{"formula": "orthorhombic Cu₄Ba₃As₄", "sg": "Immm", "xc": "r²SCAN", "average volume per atom [Å3/atom]": 22}
{"formula": "monoclinic Ta₃LuO₉", "sg": "P2₁/m", "case": "Oᵢ", "xc": "the study of a defect (r2SCAN, against HSE06's band edges)", "energy of formation of the defect with the Fermi energy at the gap centre, in the growth limit that favours it [eV]": 2.40, "interstitial E_f at EF = Eg/2 (elemental chemical potential) [eV]": 1.30}
{"formula": "half-Heusler BiNiY", "xc": "HSE06", "calculated smallest direct gap [eV]": 1.30, "calculated band gap including spin-orbit coupling [eV]": 0.17}
{"formula": "(102) tetragonal Zn₂HgMgS₄ surface", "sg": "I4̄2m", "xc": "r²SCAN", "remark": "on (102), next to Hg and S", "r2SCAN activation energy for dissociation of adsorbed H₂ [eV]": 1.13, "ΔE‡_diss from H₂(g) (r²SCAN) [eV]": 0.983, "r2SCAN final-state (FS) energy of H₂ split into neighbouring adsorbates [eV]": 0.08, "transition-state energy ETS for dissociative adsorption of H₂ (r²SCAN) [eV]": 0.98}